First-principles data

Q: What does r2SCAN give for a (0001)-oriented Ta9Cr3S16 surface (P-3m1)?
A: The vacuum work function is 4.37 eV.